Q: What does DD-PBE0 on HSE06 geometries give for interstitial C next to interstitial O in 4H-SiC (space group P63mc) (4H polytype, charge -1, spin 1/2, about Cs symmetry, nucleus: C with 1 C at 1.41 Å, 1 O at 1.42 Å and 2 Si at 1.83 to 1.84 Å, part of the defect, 1.41 Å from the atom with the most spin)?
A: The ¹³C isotropic hyperfine parameter a$_{iso}$ is -9.09 MHz, the axial component b of the carbon-13 hyperfine tensor (A∥ = a + 2b) is 9.68 MHz and the N↑ − N↓ in the atom's Voronoi cell is 0.074 electrons.